First-principles data

Crystal, System, Functional, Remark, Result
"TS1 (aqueous In–P cleavage by OH⁻, In(OH)2(H2O)-PH2 cluster model of InP)", "3 further explicit waters, etchant at 1 mol/L, hydrolysis; at this point: In-O forms and In-P breaks", B3LYP-D4/C-PCM, -, In-P distance (bond to the leaving group) 3.635 Å; magnitude of the imaginary frequency 72 cm-1; In-O distance (forming bond) 2.200 Å; angle between the forming bond and the bond to the leaving group 61 degrees
hydroxylated m-HfO2(-111) slab with 2.3 singly coordinated and 2.3 bridge-bonded OH groups per nm² of surface, "Si atom (in Cl5Si2; bonded to 3 Cl and Si) of the adsorbed product of the step O-H* + Si2Cl6 → O-Si(SiCl3)Cl2* + HCl (SiCl3 = trichlorosilyl), coverage 0.76 per nm²", HSE06 ΔSCF on r2SCAN+rVV10 geometries, not checked against measurements; the product may have lower forms, core-level Si 2p3/2 binding-energy shift (relative to Si bonded to 3 Cl and Si in gaseous Si2Cl6) -2.40 eV
the reaction SiH2F* → SiHF* + H* on Si-terminated Mo3Si(110), -, rev-vdW-DF2, -, Si-H distance in the transition state (breaking bond) 2.29 Å; magnitude of the transition state's imaginary frequency (rigid slab) 464 cm-1; net Bader charge on the adsorbate in the transition state -0.42 e; zero-point correction to the forward barrier -0.08 eV
a free-standing (001) film of 6 cation layers cut from antipolar orthorhombic (Pbca) ZrO2, "indexed on a 10.1 × 5.3 × 5.1 Å cell, bare", r2SCAN+rVV10, not checked against measurements; the k-mesh can miss a band edge, "electron affinity (from the bulk band edge, mean of both faces) 2.86 eV"
Mo cluster with 5 atoms on Cu(100), lowest flat-lying form, r2SCAN+rVV10, the program warned about an electronic state, shortest Mo-Mo distance within the cluster 2.25 Å; shortest distance to a surface Cu atom 2.56 Å; net Bader charge on the cluster 0.98 e; net Hirshfeld spin moment on the cluster 3.4 μB; adhesion energy against the free cluster frozen in this shape (positive if bound) 11.56 eV
aqueous-phase reaction between CH3C(O)OOH and GeH2(OH)(SnH3) forming CH3COOH and GeH2(OH)(OSnH3), "undissociated molecules at 1 mol/L in pure water, no explicit solvent", r2SCAN-D4/SMD//B3LYP-D4, checked against only a few measurements, Gibbs energy of reaction at 25 °C -348.7 kJ/mol
layered hexagonal (held flat) Al0.75Sc0.25N with Ga on 33.3% of the cation sites, "stress-free, one quasi-random Al20Ga16Sc12N48 cell", r2SCAN+rVV10, -, volume per cation site 22.01 Å³; c/a ratio 1.288
the aqueous equilibrium [NbOCl2(OH)2(H2O)]⁻ ⇌ [NbOCl2(OH)3]²⁻ + H⁺, -, ωB97M-V/SMD//B3LYP-D4 with 12 explicit outer waters, this method missed its lab check; the method's mean absolute error on like measurements is 1.6 log units, pKa at 25 °C 3.1; standard Gibbs energy of reaction at 25 °C 17.8 kJ/mol
Ge in place of one Ru atom 4.2 Å below the Al/Ru-terminated RuAl(110) surface, -, rev-vdW-DF2, this method missed its lab check on pure metals, "substitution energy (Ge taken from solid Ge, Ru returned to solid Ru) 1.01 eV"
α-cristobalite SiO2 (101) with silanol number αOH = 4.9 nm⁻² (single silanols), "N atom (in C8H19HfN2; bonded to 2 C and Hf) of the adsorbed product of the step O-Hf(NEt2)3* → O-Hf(NEt2)(NEtCHMe)* + HNEt2 (earlier: Hf(NEt2)4 binds at O-H and loses NEt2 as HNEt2), coverage 0.61 per nm²", HSE06 ΔSCF on r2SCAN+rVV10 geometries, "its lab check passed, but had no case like this; the product may have lower forms", "core-level N 1s binding energy (from the vacuum level of the adsorbate-free surface, calibrated to one measured line) 402.38 eV"
gas-phase dissociation ZrCp(NMe2)3 → ZrCp(NMe2)2 + NMe2, -, B2GP-PLYP-D3(BJ)//ωB97X-D3(BJ), not checked against measurements, bond dissociation energy at 0 K 3.67 eV
interstitial F at the Σ5 (310)[001] symmetric tilt grain boundary in fluorite NiSi2, one solute atom per 0.92 nm², r2SCAN, not checked against measurements; the fracture surfaces are metastable; the cut leaves faces that lie above the crystal's plain ones, Rice-Wang change in the work of separation per solute atom (negative if embrittling) (solute left where the cleavage finds it) -0.81 eV; change in the work of separation per area (solute left where the cleavage finds it) -0.14 J/m²; free-surface segregation energy from an interstitial site in bulk NiSi2 (negative if bound) (solute left where the cleavage finds it) -3.21 eV